Formula	Space group	System	Functional	Result
Au2SnF8	P-1, triclinic	ultrathin sheet, 2 monolayers	HSE06+D3(BJ)	calculated minimum direct energy gap 3.248 eV
HgCu2SiSe2Te2	Fmm2, orthorhombic	-	AM05	formation energy from the elements -0.11 eV atom⁻¹
Ga5InAs6	P-4m2, tetragonal	Zn_Ga center (site 3 of 3), on 1 of 20 sublattice sites	MACE-MPA-0 (machine-learned potential)	substitution energy E_sub 0.17 eV
(101) Ti5Sb3 surface	I4/mcm, tetragonal	9.6-Å-thick slab	DFT (PBEsol)	workfunction 4.10 eV